First-principles data

At the rev-vdW-DF2 level, the reaction CNH* → NH* + C* on Rh(111) shows a C-N bond length in the transition state (breaking bond) of 1.82 Å, an imaginary frequency of the transition state (magnitude, rigid slab) of 354 cm^-1, a q_ads(TS), net Bader charge of -0.71 e and a change in forward activation energy on including zero-point energy of -0.01 eV.
At the r²SCAN + harmonic transition-state theory level, a regular O atom near the interface of amorphous HfO2 on amorphous In3GaZn2O8 (0.1 Å into the amorphous HfO2 from interface 2, total charge +1, reaction: O-H → H on another O, sought towards the channel's middle) (remark: one path at one site in one model; may include a change elsewhere in the stack; only H's modes are counted, with one too many at the saddle; no tunnelling; not checked against measurements) shows a k_H/k_D for the forward reaction at 125 °C of 1.2, a k_H/k_D for the forward reaction at 400 °C of 1.2, a reverse-rate isotope ratio, H over D, at T = 125 °C of 1.3 and a reverse-rate isotope ratio, H over D, at T = 400 °C of 1.2.
According to r2SCAN, Ta on Cd's site in zinc-blende CdS in F-43m (remark: the spin is unsure) has a number of unpaired electrons in the +3 charge state of 0.0, a number of unpaired electrons in the +2 charge state of 1, a number of unpaired electrons in the +1 charge state of 2, a μ_Ta in the PAW sphere at defect charge state q = +2 of 0.63 μ_B and a μ_Ta in the PAW sphere at defect charge state q = +1 of 1.24 μ_B.
According to LAK on r²SCAN geometries, an In atom (bonded to 5 O; 3.33 Å from the defect) at an O vacancy (charge 0; the missing O was bonded to 1 In and 2 Ga; nearest metals Ga at 1.7 Å, In at 1.9 Å, Ga at 2.4 Å, In at 3.3 Å and Ga at 3.4 Å) in amorphous InGaZnO4 (cooled at 3 K/ps) (remark: such values missed their lab check, which had only other elements; a learned potential made the glass; the sign means little, as η is near 1) has a ¹¹⁵In nuclear quadrupole coupling constant (C_Q) of -269 MHz.
According to ωB97M-V//PBE0-D3(BJ), the gas-phase reaction TaO(OiPr)3 → Ta(O)H(OiPr)2 + Me2CO (remark: not checked against measurements) has a ΔrH(298 K) of 198.5 kJ/mol, a Gibbs free energy of reaction at 298 K and 1 bar of 139 kJ/mol, a Gibbs free energy of reaction at 500 K and 1 bar of 97 kJ/mol and a Gibbs free energy of reaction at 700 K and 1 bar of 55 kJ/mol.
According to RPBE-D3//r²SCAN+rVV10, W(CO)6 on an a-Si3N4 slab with 4.3 NH2 and 4.3 NH per nm² (coverage 0.86 per nm², reacted: 1 of its C on 1 N, 1 of its O on 1 Si, inserted into a surface bond, and in the surface 1 Si-N bond opened) (remark: not checked against measurements; one small patch, and a learned potential made the glass; the surface is metastable, as it has a lower form; other products may be lower) has an energy of reactive adsorption from the gas phase, negative for exothermic adsorption of -0.90 eV.
According to r2SCAN, the bcc W Σ3[1-10](44-5)/(-2-27) ATGB (remark: not checked against measurements) has a work of separation from the relaxed surface energies of the pristine crystal of 6.69 J m⁻² and a perfect-crystal cleavage energy for the planes of the boundary of 7.92 J m⁻².
At the RPBE//rev-vdW-DF2 level, the decomposition of adsorbed cyclo[CH(SiH2)CHCHCHCH] into the adsorbates cyclo[CH(SiH)CHCHCHCH] and H on ScSi(010) terminated by Sc and Si (unit cell with c < a < b) (remark: the program warned about an electronic state) shows an E_a from the adsorbed reactant of 0.77 eV.
According to r2SCAN, an interstitial O2 molecule in amorphous Ga-Zn oxide (Ga:Zn = 2:1) (at a site beside a void where it rests at charge 0 as a triplet O2 molecule, with O bonded to no metal, and O bonded to no metal, Fermi level at the conduction band minimum, against O2 gas) (remark: a learned potential made the glass; not checked against measurements, and a related check on crystals missed; without dispersion; one site in one model) has a charged-state formation energy (q = 0) of 0.06 eV, a charged-state formation energy (q = -1) of -0.23 eV and a charged-state formation energy (q = -2) of -0.76 eV.
At the r2SCAN level, the Al_Zr–Al_Hf complex in HfZrO4 in #7 (polar orthorhombic, layer-by-layer Hf/Zr ordering on (001), defect charge -2) (remark: such values missed their lab check) shows an O 1s E_B(defective) − E_B(pristine) in the initial-state picture for an atom 1.4 Å from the defect centre of -1.17 eV, an O 1s E_B(defective) − E_B(pristine) in the initial-state picture for an atom 1.7 Å from the defect centre of -0.51 eV, an O 1s E_B(defective) − E_B(pristine) in the initial-state picture for an atom 2.2 Å from the defect centre of -0.42 eV, an O 1s E_B(defective) − E_B(pristine) in the initial-state picture for an atom 2.4 Å from the defect centre of -0.47 eV, an O 1s E_B(defective) − E_B(pristine) in the initial-state picture for an atom 2.6 Å from the defect centre of -0.42 eV and an O 1s E_B(defective) − E_B(pristine) in the initial-state picture for an atom 2.7 Å from the defect centre of -0.70 eV.
According to r²SCAN+rVV10, vacancy-compensated Mg-doped Hf0.5Zr0.5O2 (monoclinic, P21/c) with 3.12% Mg on cation sites and 1.56% vacancies on O sites (in-plane cell vectors of the polar phase's (111) plane scaled by +1% biaxial strain, own orientation of lowest energy, one special quasi-random Zr16Hf15MgO63 cell) has a mass density of 8.099 g/cm³ and an effective IR-active phonon frequency of 341 cm^-1.
According to r2SCAN, SrPdSi in #198 (geometry optimized at the r²SCAN level) has an areal ballistic conductance for transport normal to the (001) plane of 0.173 ×10¹⁵ S/m², an areal ballistic conductance for transport normal to the (110) plane of 0.184 ×10¹⁵ S/m² and an areal ballistic conductance for transport normal to the (111) plane of 0.190 ×10¹⁵ S/m².